compound & case & method & remark & total energy relative to the AbA BaB configuration [meV per unit cell] & interlayer gap Δz between the interfacial atomic planes [Å] & potential step (top vacuum minus bottom vacuum) [mV] \\
\hline
a bilayer of H-MoSTe (S-Mo-Te from the bottom) in AbA AcA stacking & sites lettered from the bottom, anions in capitals & r²SCAN+rVV10 & not checked against measurements; rough, as the gap is nearly or fully closed & 78.87 & 3.885 & 2612.7 \\